Task: estimate the DFT (PBEsol) result for CrMnCoSi in F-43m (remark: doubtful).
Answer: magnetic moment per atom 0.5 μ_B/atom

Q: What does BEEF-vdW give for Hf$_2$S$_2$Se$_4$V in C2 (constrained to the SnHf$_2$S$_2$Se$_4$ lattice)?
A: The magnetic moment per atom is 0.1 μ_B/atom.

Task: estimate the WC result for RbSe$_2$V in I$\bar{4}$m2.
Answer: magnetic moment per atom 0.5 μ_B/atom

Q: What does DFT (r2SCAN) give for FeIr$_3$ in P4/mmm (+2.25% (001) biaxial strain)?
A: The magnetic moment per atom is 0.0 μ_B/atom.

Task: estimate the hybrid DFT (HSE06) result for Co$_6$GaSi$_4$Zn in P6/mmm (remark: doubtful: the cells may be in different spin or electronic states, so their differences needn't come from the stated change).
Answer: magnetic moment per atom 0.3 μ_B/atom

Q: What does SCAN give for HfO$_7$Si$_2$V in C2 (under 4.5 GPa pressure)?
A: The magnetic moment per atom is 0.3 μ_B/atom.

Q: What does WC give for CoFe$_2$Sn$_3$ in Cmmm (remark: doubtful: the result may owe much to the strain of another method's geometry)?
A: The magnetic moment per atom is 0.6 μ_B/atom.

Task: estimate the DFT (LDA) result for MoVS2Se2 in P-6m2.
Answer: magnetic moment per atom 0.1 μ_B/atom

Q: What does DFT (PBEsol) give for Co$_5$Pd in P$\bar{3}$m1 (under 15 GPa pressure)?
A: The magnetic moment per atom is 1.4 μ_B/atom.

Q: What does DFT (PBEsol) give for MgMn$_2$P$_2$ in P$\bar{3}$m1?
A: The magnetic moment per atom is 0.4 μ_B/atom.

Task: estimate the PBEsol+SOC result for ordered MoPtSe$_{3.5}$Te$_{0.5}$ in P3m1 (constrained to the Zr$_2$Pt$_2$Se$_7$Te lattice).
Answer: magnetic moment per atom 0.0 μ_B/atom

Task: estimate the DFT (r2SCAN) result for TiV3 in P4/mmm (on the lattice of TiNb3) (remark: doubtful).
Answer: magnetic moment per atom 1.2 μ_B/atom

Task: estimate the HSE03 result for VSi5C6 in P3m1.
Answer: magnetic moment per atom 0.1 μ_B/atom

Task: estimate the hybrid DFT (HSE06) result for CuNi$_3$ in Fmmm.
Answer: magnetic moment per atom 0.6 μ_B/atom

Q: What does AM05 give for triclinic CuWO4 in P-1 (remark: not the ground state; doubtful: the run may have ended in a false, metastable or unconverged electronic or spin state)?
A: The magnetic moment per atom is 0.0 μ_B/atom.

Task: estimate the DFT (PBEsol) result for Cs$_2$FI$_3$V in Immm.
Answer: magnetic moment per atom 0.4 μ_B/atom